First-principles data

With SG4, we obtain for a (110)-oriented film of Ga2Pd2PtRh (about 7 Å thick (on the ordered crystal's own axes), with In for the outermost Ga) a DOS within ~0.2 eV of E_F of 0.666 states/eV per atom.

Calculations on the (10-10) surface of Bi2AsSe (R-3m, no. 166) (10.6 Å film) with HISS yield a DOS within ~0.2 eV of E_F of 0.212 states/eV per atom.

With GGA-PBEsol, we obtain for the (100) surface of Ga2Pt2Ba (P4/nmm, no. 129) (8.9 Å film) a DOS within ~0.2 eV of E_F of 0.461 states/eV per atom.

Calculations on the (110) surface of TaNi2Al3 (P4/mmm) (8.1 Å film) with vdW-DF3-opt2 yield a DOS within ~0.2 eV of E_F of 0.609 states/eV per atom.

Calculations on the (110) surface of Mo5W4Zr (P4/mmm, no. 123) (4.5 Å film) with vdW-DF3-opt2 yield a DOS within ~0.2 eV of E_F of 1.058 states/eV per atom.

With GGA-PBEsol, we obtain for the (001) surface of La2Sb (Pnma, no. 62) (10.5 Å film) a DOS within ~0.2 eV of E_F of 1.263 states/eV per atom.

With HSE, we obtain for VTi2Ge6 (C222, no. 21) a DOS within ~0.2 eV of E_F of 0.294 states/eV per atom.

Calculations on a (110)-oriented film of RuTaZr (about 11 Å thick, with Fe for the outermost Ru) with GGA-PBEsol yield a DOS within ~0.2 eV of E_F of 0.889 states/eV per atom.

With GGA-PBEsol, we obtain for the (11-20) surface of W2RuIr4Cu (P3m1) (4.1 Å film) a DOS within ~0.2 eV of E_F of 1.375 states/eV per atom.

With r2SCAN+SOC, we obtain for the (001) surface of Zn5Au (P21/m, no. 11) (11.3 Å film) (remark: doubtful) a DOS within ~0.2 eV of E_F of 0.263 states/eV per atom.

With HSE, we obtain for a (110)-oriented film of AlZnIr2 (about 13 Å thick, with Cu for the outermost Ir) (remark: doubtful) a DOS within ~0.2 eV of E_F of 0.259 states/eV per atom.

Calculations on a (110) film of FeIr4Zn (about 8 Å thick, with Mn for the outermost Fe) with BEEF-vdW yield a DOS within ~0.2 eV of E_F of 1.141 states/eV per atom, a spin polarisation of the electronic states near the Fermi level of 4.44 % and a largest atomic spin magnetic moment of 3.323 Bohr magnetons.